DFT results

* β-(Al<sub>x</sub>Ga<sub>1−x</sub>)<sub>2</sub>O<sub>3</sub> (x = 0.625)/β-(Al<sub>x</sub>Ga<sub>1−x</sub>)<sub>2</sub>O<sub>3</sub> (x = 0.75) heterojunction on a (001) β-Al<sub>0.5</sub>Ga<sub>1.5</sub>O<sub>3</sub> substrate: a dielectric-dependent hybrid with spin–orbit coupling ΔE<sub>c</sub> (β-Al<sub>1.5</sub>Ga<sub>0.5</sub>O<sub>3</sub> relative to β-Al<sub>1.25</sub>Ga<sub>0.75</sub>O<sub>3</sub>) 0.159 eV, computed E<sub>g</sub>(β-Al<sub>1.25</sub>Ga<sub>0.75</sub>O<sub>3</sub>) 6.49 eV, computed E<sub>g</sub>(β-Al<sub>1.5</sub>Ga<sub>0.5</sub>O<sub>3</sub>) 6.75 eV
* In<sub>x</sub>Al<sub>1−x</sub>P (x = 0.25)/Al<sub>0.3125</sub>Ga<sub>0.6875</sub>As<sub>0.8125</sub>Sb<sub>0.1875</sub> heterojunction on a (001) GaAs substrate: HSE06 with spin–orbit coupling ΔE<sub>c</sub> (Al<sub>0.3125</sub>Ga<sub>0.6875</sub>As<sub>0.8125</sub>Sb<sub>0.1875</sub> relative to In<sub>0.25</sub>Al<sub>0.75</sub>P) 0.395 eV, ΔE<sub>v</sub> (In<sub>0.25</sub>Al<sub>0.75</sub>P relative to Al<sub>0.3125</sub>Ga<sub>0.6875</sub>As<sub>0.8125</sub>Sb<sub>0.1875</sub>) -1.00 eV, computed E<sub>g</sub>(In<sub>0.25</sub>Al<sub>0.75</sub>P) 2.05 eV, computed E<sub>g</sub>(Al<sub>0.3125</sub>Ga<sub>0.6875</sub>As<sub>0.8125</sub>Sb<sub>0.1875</sub>) 1.44 eV
* Zn<sub>x</sub>Cd<sub>1−x</sub>Se (x = 0.1875)/Cd<sub>0.8125</sub>Mg<sub>0.1875</sub>S<sub>0.9375</sub>Se<sub>0.0625</sub> heterojunction on a (001) InP substrate: HSE06 with spin–orbit coupling ΔE<sub>c</sub> (Cd<sub>0.8125</sub>Mg<sub>0.1875</sub>S<sub>0.9375</sub>Se<sub>0.0625</sub> relative to Zn<sub>0.1875</sub>Cd<sub>0.8125</sub>Se) 0.234 eV, ΔE<sub>v</sub> (Zn<sub>0.1875</sub>Cd<sub>0.8125</sub>Se relative to Cd<sub>0.8125</sub>Mg<sub>0.1875</sub>S<sub>0.9375</sub>Se<sub>0.0625</sub>) 0.692 eV, computed E<sub>g</sub>(Zn<sub>0.1875</sub>Cd<sub>0.8125</sub>Se) 1.46 eV, computed E<sub>g</sub>(Cd<sub>0.8125</sub>Mg<sub>0.1875</sub>S<sub>0.9375</sub>Se<sub>0.0625</sub>) 2.38 eV
* InP/In0.5625Ga0.4375As0.8125P0.1875 on In0.5625Ga0.4375As0.8125P0.1875(001): HSE06 with spin–orbit coupling ΔE<sub>c</sub> (In<sub>0.5625</sub>Ga<sub>0.4375</sub>As<sub>0.8125</sub>P<sub>0.1875</sub> relative to InP) -0.220 eV, ΔE<sub>v</sub> (InP relative to In<sub>0.5625</sub>Ga<sub>0.4375</sub>As<sub>0.8125</sub>P<sub>0.1875</sub>) -0.357 eV, computed E<sub>g</sub>(InP) 1.39 eV, computed E<sub>g</sub>(In<sub>0.5625</sub>Ga<sub>0.4375</sub>As<sub>0.8125</sub>P<sub>0.1875</sub>) 0.815 eV
* Al<sub>0.625</sub>Ga<sub>0.375</sub>As<sub>0.5</sub>Sb<sub>0.5</sub>/InAs<sub>1−x</sub>P<sub>x</sub> (x = 0.5) heterojunction on a (001) InAs substrate: HSE06 with spin–orbit coupling ΔE<sub>c</sub> (InAs<sub>0.5</sub>P<sub>0.5</sub> relative to Al<sub>0.625</sub>Ga<sub>0.375</sub>As<sub>0.5</sub>Sb<sub>0.5</sub>) -0.840 eV, ΔE<sub>v</sub> (Al<sub>0.625</sub>Ga<sub>0.375</sub>As<sub>0.5</sub>Sb<sub>0.5</sub> relative to InAs<sub>0.5</sub>P<sub>0.5</sub>) 0.293 eV, computed E<sub>g</sub>(Al<sub>0.625</sub>Ga<sub>0.375</sub>As<sub>0.5</sub>Sb<sub>0.5</sub>) 1.20 eV, computed E<sub>g</sub>(InAs<sub>0.5</sub>P<sub>0.5</sub>) 0.652 eV
* InP/In<sub>x</sub>Al<sub>1−x</sub>P (x = 0.875) heterojunction on a (001) AlP<sub>0.4375</sub>Sb<sub>0.5625</sub> substrate: HSE06 with spin–orbit coupling ΔE<sub>c</sub> (In<sub>0.875</sub>Al<sub>0.125</sub>P relative to InP) 0.169 eV, ΔE<sub>v</sub> (InP relative to In<sub>0.875</sub>Al<sub>0.125</sub>P) 0.0623 eV, computed E<sub>g</sub>(InP) 1.39 eV, computed E<sub>g</sub>(In<sub>0.875</sub>Al<sub>0.125</sub>P) 1.62 eV
* Ba<sub>x</sub>Pb<sub>1−x</sub>SnO<sub>3</sub> (x = 0.5)/YInO<sub>3</sub> heterojunction on a (001) KTa<sub>0.75</sub>Nb<sub>0.25</sub>O<sub>3</sub> substrate: a dielectric-dependent hybrid with spin–orbit coupling (remark: this method failed a lab check: barrier for electrons) ΔE<sub>c</sub> (YInO<sub>3</sub> relative to Ba<sub>0.5</sub>Pb<sub>0.5</sub>SnO<sub>3</sub>) 1.70 eV
* In0.9375Al0.0625As0.1875P0.8125/InP on InP(001): HSE06 with spin–orbit coupling ΔE<sub>c</sub> (InP relative to In<sub>0.9375</sub>Al<sub>0.0625</sub>As<sub>0.1875</sub>P<sub>0.8125</sub>) 0.00417 eV, ΔE<sub>v</sub> (In<sub>0.9375</sub>Al<sub>0.0625</sub>As<sub>0.1875</sub>P<sub>0.8125</sub> relative to InP) 0.0740 eV, computed E<sub>g</sub>(In<sub>0.9375</sub>Al<sub>0.0625</sub>As<sub>0.1875</sub>P<sub>0.8125</sub>) 1.31 eV, computed E<sub>g</sub>(InP) 1.38 eV
* Zn<sub>x</sub>Cd<sub>1−x</sub>Te (x = 0.0625)/Cd<sub>x</sub>Mg<sub>1−x</sub>Te (x = 0.6875) heterojunction on a (001) CdTe substrate: HSE06 with spin–orbit coupling ΔE<sub>c</sub> (Cd<sub>0.6875</sub>Mg<sub>0.3125</sub>Te relative to Zn<sub>0.0625</sub>Cd<sub>0.9375</sub>Te) 0.256 eV, ΔE<sub>v</sub> (Zn<sub>0.0625</sub>Cd<sub>0.9375</sub>Te relative to Cd<sub>0.6875</sub>Mg<sub>0.3125</sub>Te) 0.201 eV, computed E<sub>g</sub>(Zn<sub>0.0625</sub>Cd<sub>0.9375</sub>Te) 1.27 eV, computed E<sub>g</sub>(Cd<sub>0.6875</sub>Mg<sub>0.3125</sub>Te) 1.73 eV
* GaAs/GaAs0.625P0.375 on GaAs(110): HSE06 with spin–orbit coupling ΔE<sub>c</sub> (GaAs<sub>0.625</sub>P<sub>0.375</sub> relative to GaAs) 0.123 eV, ΔE<sub>v</sub> (GaAs relative to GaAs<sub>0.625</sub>P<sub>0.375</sub>) 0.121 eV, computed E<sub>g</sub>(GaAs) 1.30 eV, computed E<sub>g</sub>(GaAs<sub>0.625</sub>P<sub>0.375</sub>) 1.55 eV
* InAs/In<sub>0.8125</sub>Ga<sub>0.1875</sub>As<sub>0.5</sub>P<sub>0.5</sub> heterojunction on a (001) In<sub>0.81</sub>Al<sub>0.19</sub>As substrate: HSE06 with spin–orbit coupling ΔE<sub>c</sub> (In<sub>0.8125</sub>Ga<sub>0.1875</sub>As<sub>0.5</sub>P<sub>0.5</sub> relative to InAs) 0.273 eV, ΔE<sub>v</sub> (InAs relative to In<sub>0.8125</sub>Ga<sub>0.1875</sub>As<sub>0.5</sub>P<sub>0.5</sub>) 0.170 eV, computed E<sub>g</sub>(InAs) 0.313 eV, computed E<sub>g</sub>(In<sub>0.8125</sub>Ga<sub>0.1875</sub>As<sub>0.5</sub>P<sub>0.5</sub>) 0.757 eV
* GaAs<sub>1−x</sub>Sb<sub>x</sub> (x = 0.875)/In<sub>0.25</sub>Ga<sub>0.75</sub>As<sub>0.8125</sub>Sb<sub>0.1875</sub> heterojunction on a (001) InP substrate: HSE06 with spin–orbit coupling ΔE<sub>c</sub> (In<sub>0.25</sub>Ga<sub>0.75</sub>As<sub>0.8125</sub>Sb<sub>0.1875</sub> relative to GaAs<sub>0.125</sub>Sb<sub>0.875</sub>) -0.651 eV, ΔE<sub>v</sub> (GaAs<sub>0.125</sub>Sb<sub>0.875</sub> relative to In<sub>0.25</sub>Ga<sub>0.75</sub>As<sub>0.8125</sub>Sb<sub>0.1875</sub>) 0.550 eV, computed E<sub>g</sub>(GaAs<sub>0.125</sub>Sb<sub>0.875</sub>) 0.659 eV, computed E<sub>g</sub>(In<sub>0.25</sub>Ga<sub>0.75</sub>As<sub>0.8125</sub>Sb<sub>0.1875</sub>) 0.558 eV